Relaxed structures from a DFT study of cyclo[CCHCHCHCH] adsorbed on Si-terminated NiSi2(111) precovered with 15.6 Si per nm²

They can include metastable forms and reference structures, such as a clean host or a free molecule. Learned potentials proposed many of the starting structures, and made any amorphous part.

A slab (C5H4Ni36Si90), relaxed in rev-vdW-DF2 with the first 54 atoms held:
135
Lattice="11.5344 0 0 -5.7672 9.9891 0 0 0 32.5" pbc="T T F"
Si 0 2.22 6
Si 3.845 2.22 6
Si 7.69 2.22 6
Si -1.922 5.55 6
Si 1.922 5.55 6
Si 5.767 5.55 6
Si -3.845 8.879 6
Si 0 8.879 6
Si 3.845 8.879 6
Ni 1.922 1.11 6.785
Ni 5.767 1.11 6.785
Ni 9.612 1.11 6.785
Ni 0 4.44 6.785
Ni 3.845 4.44 6.785
Ni 7.69 4.44 6.785
Ni -1.922 7.769 6.785
Ni 1.922 7.769 6.785
Ni 5.767 7.769 6.785
Si 0 0 7.57
Si 3.845 0 7.57
Si 7.69 0 7.57
Si -1.922 3.33 7.57
Si 1.922 3.33 7.57
Si 5.767 3.33 7.57
Si -3.845 6.659 7.57
Si 0 6.659 7.57
Si 3.845 6.659 7.57
Si 1.922 1.11 9.139
Si 5.767 1.11 9.139
Si 9.612 1.11 9.139
Si 0 4.44 9.139
Si 3.845 4.44 9.139
Si 7.69 4.44 9.139
Si -1.922 7.769 9.139
Si 1.922 7.769 9.139
Si 5.767 7.769 9.139
Ni 0 0 9.924
Ni 3.845 0 9.924
Ni 7.69 0 9.924
Ni -1.922 3.33 9.924
Ni 1.922 3.33 9.924
Ni 5.767 3.33 9.924
Ni -3.845 6.659 9.924
Ni 0 6.659 9.924
Ni 3.845 6.659 9.924
Si 0 2.22 10.709
Si 3.845 2.22 10.709
Si 7.69 2.22 10.709
Si -1.922 5.55 10.709
Si 1.922 5.55 10.709
Si 5.767 5.55 10.709
Si -3.845 8.879 10.709
Si 0 8.879 10.709
Si 3.845 8.879 10.709
Si -1.915 3.339 12.271
Si 1.969 3.34 12.27
Si 5.798 3.326 12.253
Si -3.815 6.632 12.266
Si 0.028 6.65 12.299
Si 3.876 6.63 12.27
Si -5.743 9.975 12.284
Si -1.886 9.972 12.289
Si 1.938 9.97 12.288
Ni 0.028 2.259 13.023
Ni 5.803 5.523 13.046
Ni 3.905 2.235 13.062
Ni 7.684 2.23 13.065
Ni -1.909 5.537 13.091
Ni 1.97 5.536 13.09
Ni -3.821 8.829 13.065
Ni 3.87 8.829 13.068
Ni 0.026 8.87 13.121
Si 1.96 1.101 13.662
Si 9.63 1.104 13.67
Si 5.795 1.103 13.908
Si 3.901 4.442 13.896
Si 7.708 4.437 13.902
Si 0.029 4.469 13.868
Si -1.89 7.745 13.92
Si 1.944 7.743 13.919
Si 5.795 7.715 13.858
Si 3.926 2.223 15.421
Si 7.701 2.218 15.428
Si 0.039 2.271 15.359
Si 5.828 5.513 15.405
Si -3.794 8.83 15.424
Si 3.888 8.822 15.426
Si -1.896 5.532 15.465
Si 1.992 5.524 15.46
Si 0.046 8.88 15.519
Ni 1.971 1.097 15.889
Ni 9.655 1.09 15.901
Ni 0.042 4.487 16.242
Ni 5.819 7.695 16.22
Ni 5.801 1.098 16.324
Ni 3.943 4.436 16.279
Ni 7.72 4.424 16.298
Ni 1.974 7.734 16.309
Ni -1.878 7.753 16.319
Si 0.052 0.054 16.611
Si 1.964 3.211 16.775
Si 9.681 3.192 16.843
Si 3.75 0.062 16.922
Si 7.857 0.05 16.891
Si -3.796 6.646 17.046
Si 3.901 6.646 17.043
Si 5.822 3.302 17.076
Si 0.045 6.666 17.066
Si 3.978 4.485 18.728
Si 7.668 4.454 18.739
Si 5.81 7.629 18.686
Si 5.769 1.171 18.784
Si 0.044 4.619 18.75
Si -1.887 7.719 18.767
Si 1.959 7.696 18.761
Si -5.729 9.978 18.878
Si 1.971 3.291 19.096
Si -1.852 3.279 19.193
Si 7.815 0.044 19.268
Si 3.719 0.066 19.318
Si -3.815 6.622 19.742
Si 5.813 3.359 19.78
Si 3.904 6.638 19.76
Si 0.035 6.724 19.846
Si 9.835 1.061 20.019
Si 1.687 1.153 20.064
C 0.597 1.484 21.572
C 10.742 0.894 21.764
H 4.948 9.794 21.949
C 0.67 2.576 22.407
H 1.516 3.265 22.466
C 10.121 1.728 22.816
H 9.123 1.557 23.216
C -0.55 2.727 23.163
H -0.745 3.525 23.878

A slab (C5H4Ni36Si90), relaxed in rev-vdW-DF2 with the first 54 atoms held:
135
Lattice="11.5344 0 0 -5.7672 9.9891 0 0 0 32.5" pbc="T T F"
Si 0 2.22 6
Si 3.845 2.22 6
Si 7.69 2.22 6
Si -1.922 5.55 6
Si 1.922 5.55 6
Si 5.767 5.55 6
Si -3.845 8.879 6
Si 0 8.879 6
Si 3.845 8.879 6
Ni 1.922 1.11 6.785
Ni 5.767 1.11 6.785
Ni 9.612 1.11 6.785
Ni 0 4.44 6.785
Ni 3.845 4.44 6.785
Ni 7.69 4.44 6.785
Ni -1.922 7.769 6.785
Ni 1.922 7.769 6.785
Ni 5.767 7.769 6.785
Si 0 0 7.57
Si 3.845 0 7.57
Si 7.69 0 7.57
Si -1.922 3.33 7.57
Si 1.922 3.33 7.57
Si 5.767 3.33 7.57
Si -3.845 6.659 7.57
Si 0 6.659 7.57
Si 3.845 6.659 7.57
Si 1.922 1.11 9.139
Si 5.767 1.11 9.139
Si 9.612 1.11 9.139
Si 0 4.44 9.139
Si 3.845 4.44 9.139
Si 7.69 4.44 9.139
Si -1.922 7.769 9.139
Si 1.922 7.769 9.139
Si 5.767 7.769 9.139
Ni 0 0 9.924
Ni 3.845 0 9.924
Ni 7.69 0 9.924
Ni -1.922 3.33 9.924
Ni 1.922 3.33 9.924
Ni 5.767 3.33 9.924
Ni -3.845 6.659 9.924
Ni 0 6.659 9.924
Ni 3.845 6.659 9.924
Si 0 2.22 10.709
Si 3.845 2.22 10.709
Si 7.69 2.22 10.709
Si -1.922 5.55 10.709
Si 1.922 5.55 10.709
Si 5.767 5.55 10.709
Si -3.845 8.879 10.709
Si 0 8.879 10.709
Si 3.845 8.879 10.709
Si -1.897 3.315 12.287
Si 1.937 3.31 12.279
Si 5.799 3.311 12.282
Si -3.805 6.652 12.263
Si 0.013 6.652 12.262
Si 3.869 6.657 12.279
Si -5.741 9.974 12.287
Si -1.896 9.958 12.263
Si 1.948 9.974 12.287
Ni 0.029 2.204 13.092
Ni 3.866 2.168 13.056
Ni 7.71 2.208 13.095
Ni -1.896 5.548 13.059
Ni 1.919 5.552 13.051
Ni 5.822 5.557 13.056
Ni -3.805 8.856 13.058
Ni 0.014 8.857 13.059
Ni 3.873 8.862 13.092
Si 3.869 4.426 13.655
Si 1.943 1.068 13.872
Si 5.797 1.07 13.865
Si 9.638 1.094 13.894
Si 0.007 4.431 13.862
Si 7.739 4.433 13.865
Si -1.893 7.752 13.896
Si 1.933 7.768 13.863
Si 5.814 7.772 13.872
Si 3.886 2.148 15.4
Si -1.877 5.54 15.418
Si 1.93 5.545 15.397
Si 5.85 5.55 15.401
Si -3.783 8.843 15.417
Si 0.031 8.844 15.417
Si 0.053 2.196 15.458
Si 7.725 2.199 15.459
Si 3.891 8.844 15.458
Ni 3.895 4.41 15.879
Ni 1.968 1.046 16.244
Ni 5.81 1.052 16.236
Ni 0.022 4.423 16.232
Ni 7.761 4.43 16.236
Ni 1.947 7.759 16.232
Ni 5.844 7.761 16.245
Ni 9.658 1.082 16.261
Ni -1.87 7.739 16.281
Si 2.064 3.353 16.764
Si 5.726 3.353 16.767
Si 3.895 6.523 16.766
Si -1.879 3.302 17.013
Si -3.801 6.629 17.025
Si 0.057 6.627 17.02
Si -5.725 9.964 17.022
Si -1.875 9.966 17.026
Si 1.967 9.965 17.014
Si 1.939 1.01 18.697
Si 5.793 1.029 18.688
Si 9.634 1.098 18.686
Si -0.057 4.466 18.685
Si 7.773 4.458 18.688
Si -1.9 7.757 18.693
Si 1.869 7.811 18.686
Si 5.864 7.809 18.697
Si 2.005 3.352 19.094
Si 5.705 3.366 19.102
Si 3.865 6.585 19.096
Si -1.902 3.317 19.673
Si -3.789 6.659 19.679
Si -0.001 6.661 19.669
Si -1.893 9.942 19.68
Si -5.745 9.978 19.709
Si 1.944 9.982 19.678
Si 3.831 4.456 20.13
C 3.754 4.497 21.929
H 4.661 6.492 22.436
H 2.847 2.502 22.456
C 3.271 3.45 22.786
C 4.228 5.55 22.773
C 3.444 3.864 24.113
C 4.032 5.156 24.107
H 3.167 3.295 24.998
H 4.281 5.746 24.986

A slab (C5H4Ni36Si90), relaxed in rev-vdW-DF2 with the first 54 atoms held:
135
Lattice="11.5344 0 0 -5.7672 9.9891 0 0 0 32.5" pbc="T T F"
Si 0 2.22 6
Si 3.845 2.22 6
Si 7.69 2.22 6
Si -1.922 5.55 6
Si 1.922 5.55 6
Si 5.767 5.55 6
Si -3.845 8.879 6
Si 0 8.879 6
Si 3.845 8.879 6
Ni 1.922 1.11 6.785
Ni 5.767 1.11 6.785
Ni 9.612 1.11 6.785
Ni 0 4.44 6.785
Ni 3.845 4.44 6.785
Ni 7.69 4.44 6.785
Ni -1.922 7.769 6.785
Ni 1.922 7.769 6.785
Ni 5.767 7.769 6.785
Si 0 0 7.57
Si 3.845 0 7.57
Si 7.69 0 7.57
Si -1.922 3.33 7.57
Si 1.922 3.33 7.57
Si 5.767 3.33 7.57
Si -3.845 6.659 7.57
Si 0 6.659 7.57
Si 3.845 6.659 7.57
Si 1.922 1.11 9.139
Si 5.767 1.11 9.139
Si 9.612 1.11 9.139
Si 0 4.44 9.139
Si 3.845 4.44 9.139
Si 7.69 4.44 9.139
Si -1.922 7.769 9.139
Si 1.922 7.769 9.139
Si 5.767 7.769 9.139
Ni 0 0 9.924
Ni 3.845 0 9.924
Ni 7.69 0 9.924
Ni -1.922 3.33 9.924
Ni 1.922 3.33 9.924
Ni 5.767 3.33 9.924
Ni -3.845 6.659 9.924
Ni 0 6.659 9.924
Ni 3.845 6.659 9.924
Si 0 2.22 10.709
Si 3.845 2.22 10.709
Si 7.69 2.22 10.709
Si -1.922 5.55 10.709
Si 1.922 5.55 10.709
Si 5.767 5.55 10.709
Si -3.845 8.879 10.709
Si 0 8.879 10.709
Si 3.845 8.879 10.709
Si -1.896 3.327 12.264
Si 1.949 3.324 12.276
Si 5.8 3.325 12.266
Si -3.818 6.613 12.275
Si 0.03 6.651 12.283
Si 3.865 6.65 12.282
Si -5.749 9.972 12.276
Si -1.896 9.96 12.284
Si 1.95 9.983 12.285
Ni 3.893 2.211 13.039
Ni -3.832 8.817 13.036
Ni 0.009 2.223 13.059
Ni 7.719 2.228 13.052
Ni -1.878 5.53 13.086
Ni 1.946 5.535 13.086
Ni 5.784 5.531 13.095
Ni 0.028 8.872 13.091
Ni 3.874 8.874 13.092
Si 1.947 1.081 13.681
Si 5.815 1.113 13.858
Si 9.626 1.118 13.863
Si 0.032 4.427 13.909
Si 3.863 4.415 13.871
Si 7.726 4.437 13.878
Si -1.894 7.748 13.865
Si 5.783 7.746 13.891
Si 1.949 7.758 13.89
Si 0.055 2.214 15.414
Si 3.884 2.183 15.388
Si 7.74 2.251 15.405
Si -1.852 5.535 15.448
Si 1.947 5.527 15.443
Si 5.792 5.524 15.438
Si -3.83 8.785 15.389
Si 3.889 8.91 15.448
Si 0.037 8.882 15.454
Ni 1.972 0.998 15.902
Ni 5.849 1.107 16.216
Ni 9.64 1.134 16.222
Ni 7.737 4.453 16.246
Ni -1.887 7.745 16.233
Ni 3.839 4.345 16.265
Ni 0.087 4.4 16.324
Ni 5.774 7.729 16.327
Ni 1.969 7.761 16.28
Si 3.864 6.596 16.837
Si 0.103 0.036 16.86
Si 3.839 0.035 16.863
Si 7.752 0.015 16.995
Si 1.948 3.08 16.966
Si -1.878 3.344 16.991
Si 5.829 3.321 16.96
Si -3.801 6.675 17.018
Si 0.034 6.667 17.005
Si 5.857 1.381 18.644
Si 3.95 4.705 18.564
Si -1.982 8.056 18.636
Si 9.593 1.398 18.665
Si 0.062 4.749 18.711
Si 7.766 4.702 18.669
Si 1.91 8.034 18.71
Si 5.81 8.008 18.764
Si 1.983 1.913 19.13
Si 0.129 0.392 19.24
Si 3.818 0.388 19.311
Si -1.859 3.621 19.633
Si 5.847 3.615 19.585
Si 3.848 6.911 19.567
Si -0.074 7.011 19.591
Si 7.725 0.289 19.659
Si -3.798 6.909 19.686
Si 2.081 4.159 19.91
C 2.403 5.308 21.352
C 3.61 6.224 21.397
H 4.573 5.698 21.553
C 1.506 5.795 22.277
C 3.292 7.218 22.442
H 0.51 5.391 22.461
H 3.97 8.01 22.757
C 2.049 6.955 22.944
H 1.533 7.53 23.711

A slab (Ni36Si90), relaxed in rev-vdW-DF2 with the first 54 atoms held:
126
Lattice="11.5344 0 0 -5.7672 9.9891 0 0 0 32.5" pbc="T T F"
Si 0 2.22 6
Si 3.845 2.22 6
Si 7.69 2.22 6
Si -1.922 5.55 6
Si 1.922 5.55 6
Si 5.767 5.55 6
Si -3.845 8.879 6
Si 0 8.879 6
Si 3.845 8.879 6
Ni 1.922 1.11 6.785
Ni 5.767 1.11 6.785
Ni 9.612 1.11 6.785
Ni 0 4.44 6.785
Ni 3.845 4.44 6.785
Ni 7.69 4.44 6.785
Ni -1.922 7.769 6.785
Ni 1.922 7.769 6.785
Ni 5.767 7.769 6.785
Si 0 0 7.57
Si 3.845 0 7.57
Si 7.69 0 7.57
Si -1.922 3.33 7.57
Si 1.922 3.33 7.57
Si 5.767 3.33 7.57
Si -3.845 6.659 7.57
Si 0 6.659 7.57
Si 3.845 6.659 7.57
Si 1.922 1.11 9.139
Si 5.767 1.11 9.139
Si 9.612 1.11 9.139
Si 0 4.44 9.139
Si 3.845 4.44 9.139
Si 7.69 4.44 9.139
Si -1.922 7.769 9.139
Si 1.922 7.769 9.139
Si 5.767 7.769 9.139
Ni 0 0 9.924
Ni 3.845 0 9.924
Ni 7.69 0 9.924
Ni -1.922 3.33 9.924
Ni 1.922 3.33 9.924
Ni 5.767 3.33 9.924
Ni -3.845 6.659 9.924
Ni 0 6.659 9.924
Ni 3.845 6.659 9.924
Si 0 2.22 10.709
Si 3.845 2.22 10.709
Si 7.69 2.22 10.709
Si -1.922 5.55 10.709
Si 1.922 5.55 10.709
Si 5.767 5.55 10.709
Si -3.845 8.879 10.709
Si 0 8.879 10.709
Si 3.845 8.879 10.709
Si -1.907 3.332 12.262
Si 1.965 3.334 12.262
Si 5.797 3.332 12.261
Si -3.812 6.625 12.275
Si 0.031 6.64 12.3
Si 3.875 6.625 12.276
Si -5.741 9.966 12.274
Si -1.889 9.965 12.288
Si 1.942 9.966 12.287
Ni 0.031 2.248 13.008
Ni 3.897 2.229 13.049
Ni 7.696 2.227 13.046
Ni -1.896 5.524 13.091
Ni 1.965 5.525 13.092
Ni 5.801 5.534 13.073
Ni -3.824 8.825 13.064
Ni 3.873 8.826 13.064
Ni 0.028 8.86 13.112
Si 1.955 1.096 13.675
Si 9.639 1.097 13.675
Si 5.8 1.107 13.854
Si 0.036 4.441 13.877
Si 3.895 4.433 13.897
Si 7.712 4.431 13.89
Si -1.897 7.732 13.891
Si 1.957 7.733 13.899
Si 5.796 7.726 13.894
Si 0.055 2.232 15.344
Si 3.914 2.21 15.399
Si 7.73 2.205 15.394
Si -3.817 8.812 15.43
Si 3.92 8.81 15.431
Si -1.876 5.496 15.466
Si 1.992 5.498 15.467
Si 5.825 5.518 15.453
Si 0.055 8.846 15.484
Ni 1.958 1.069 15.904
Ni 9.69 1.067 15.902
Ni 5.823 1.091 16.223
Ni 0.061 4.436 16.261
Ni 3.923 4.409 16.281
Ni 7.735 4.402 16.274
Ni -1.871 7.711 16.254
Ni 1.976 7.712 16.263
Ni 5.82 7.726 16.283
Si 3.796 0.023 16.774
Si 7.852 0.025 16.78
Si 0.056 0.083 16.838
Si 1.966 3.164 16.832
Si 9.689 3.162 16.83
Si -3.792 6.631 17.042
Si 0.052 6.632 17.045
Si 5.828 3.272 17.063
Si 3.899 6.635 17.054
Si 5.82 1.101 18.716
Si 0.06 4.422 18.74
Si 3.926 4.405 18.725
Si 7.731 4.404 18.717
Si -1.861 7.707 18.715
Si 1.976 7.699 18.725
Si 5.821 7.768 18.73
Si 3.701 0.08 19.116
Si 7.937 0.068 19.122
Si 0.05 0.145 19.221
Si 1.995 3.076 19.181
Si 9.666 3.075 19.179
Si -3.802 6.609 19.64
Si 5.832 3.306 19.672
Si 0.055 6.612 19.681
Si 3.921 6.607 19.66
Si 1.953 1.022 20.426
Si 9.684 1.022 20.426
